Simulation summary

Compound & Symmetry & Case & Method & Remark & Result \\
\hline
Si2N2O & Cmc21 & Sb on Si's site, charge 0, spin 1/2, about C1 symmetry, nucleus: N with 2 Si at 1.71 to 1.72 Å and 1 Sb at 1.99 Å, 1.99 Å from the atom with the most spin & r2SCAN on HSE06 geometries & - & ¹⁴N nuclear quadrupole coupling constant -2.51 MHz; integrated spin magnetization in the atom's Voronoi volume 0.058 electrons \\
beta-Si3N4 & P63/m & C on Si's site, charge -3, spin 1/2, about C1 symmetry, nucleus: N with 3 Si at 1.66 to 1.89 Å, 2.51 Å from the atom with the most spin & r2SCAN on HSE06 geometries & this charge is never the stable one & ¹⁴N nuclear quadrupole coupling constant -2.00 MHz; integrated spin magnetization in the atom's Voronoi volume 0.035 electrons \\
wurtzite AlN & - & Al antisite on the N site, charge +1, spin 3/2, about C3v symmetry, nucleus: N with 4 Al at 1.85 to 1.90 Å, 3.46 Å from the atom with the most spin, mean of 3 alike & r2SCAN on HSE06 geometries & - & ¹⁴N nuclear quadrupole coupling constant 0.31 MHz; integrated spin magnetization in the atom's Voronoi volume 0.038 electrons \\
hexagonal GaN & - & substitutional P impurity at the N site, charge +1, spin 1/2, about C1 symmetry, nucleus: N with 4 Ga at 1.93 to 1.97 Å, 3.2 Å from the atom with the most spin & r2SCAN on HSE06 geometries & the sign means little, as η is near 1 & ¹⁴N nuclear quadrupole coupling constant 0.33 MHz \\
BN & F4̄3m & boron–nitrogen divacancy, charge -1, spin 1/2, about Cs symmetry, nucleus: N with 4 B at 1.56 to 1.59 Å, 2.45 Å from the atom with the most spin, mean of 2 alike & r2SCAN on HSE06 geometries & - & ¹⁴N nuclear quadrupole coupling constant 0.14 MHz; integrated spin magnetization in the atom's Voronoi volume 0.038 electrons \\
bixbyite In2O3 & Ia-3 & N on O's site next to Si on In's site, charge +3, spin 1/2, on the In site with 6 O at a mean 2.19 Å, about C1 symmetry, nucleus: N with 1 O at 1.36 Å and 1 Si at 1.79 Å, part of the defect and with the most spin & r2SCAN on HSE06 geometries & - & ¹⁴N nuclear quadrupole coupling constant -5.17 MHz; integrated spin magnetization in the atom's Voronoi volume 0.709 electrons \\
HfSiO₄ & I4₁/amd & substitutional N impurity at the O site, charge +2, spin 1/2, about C1 symmetry, nucleus: N with 1 O at 1.41 Å, 1 Si at 1.84 Å and 1 Hf at 2.19 Å, part of the defect and with the most spin & r2SCAN on HSE06 geometries & a lower, rearranged state exists & ¹⁴N nuclear quadrupole coupling constant -6.54 MHz; integrated spin magnetization in the atom's Voronoi volume 0.777 electrons \\
monoclinic HfO₂ & - & interstitial N, charge +2, spin 1/2, about C1 symmetry, nucleus: N with 2 O at 1.35 to 1.36 Å and 4 Hf at 2.40 to 2.93 Å, part of the defect and with the most spin & r2SCAN on HSE06 geometries & - & ¹⁴N nuclear quadrupole coupling constant 5.17 MHz; integrated spin magnetization in the atom's Voronoi volume 0.661 electrons \\
beta-Ga2O3 & C2/m & N on O's site next to N on O's site, charge +1, spin 1/2, on the O site with 3 Ga at a mean 1.87 Å and the O site with 3 Ga at a mean 1.87 Å, about C2h symmetry, nucleus: N with 1 N at 1.37 Å and 3 Ga at 1.97 to 2.30 Å, part of the defect and with the most spin, mean of 2 alike & r2SCAN on HSE06 geometries & this charge is never the stable one & ¹⁴N nuclear quadrupole coupling constant -3.72 MHz; integrated spin magnetization in the atom's Voronoi volume 0.371 electrons \\
α-Al₂O₃ & - & substitutional C impurity at the O site paired with a substitutional N impurity at the O site, charge +2, spin 1/2, about C1 symmetry, nucleus: N with 1 C at 1.41 Å and 4 Al at 1.92 to 2.25 Å, part of the defect, 1.41 Å from the atom with the most spin & r2SCAN on HSE06 geometries & - & ¹⁴N nuclear quadrupole coupling constant 2.92 MHz; integrated spin magnetization in the atom's Voronoi volume 0.133 electrons \\
InGaZnO₄ & P2/m & substitutional Li impurity at the Zn site paired with a substitutional N impurity at the O site, Ga and Zn ordered in rows, charge -1, spin 1/2, on the O site with 2 Ga and 2 Zn at a mean 2.03 Å, about Cs symmetry, nucleus: N with 2 Ga at 1.90 Å and 1 Zn at 1.96 Å, part of the defect and with the most spin & r2SCAN on HSE06 geometries & - & ¹⁴N nuclear quadrupole coupling constant 4.14 MHz; integrated spin magnetization in the atom's Voronoi volume 0.865 electrons \\